DFT results

[r2SCAN on HSE06 geometries] monoclinic ZrO2 (P21/c), C on O's site next to Ta on Zr's site, charge 0, spin 1/2, on the O site with 4 Zr at a mean 2.21 Å, about C1 symmetry, nucleus: Zr with 6 O at 2.04 to 2.31 Å and 1 C at 2.25 Å, 2.25 Å from the atom with the most spin (remark: hardly checked against measurements for such a metal; this charge is never the stable one; the isotropic part lacks core polarization; in a test radical the isotropic part was over 25% off the all-electron value): anisotropic component (A∥ − A_iso)/2 of the ⁹¹Zr hyperfine tensor = -6.13 MHz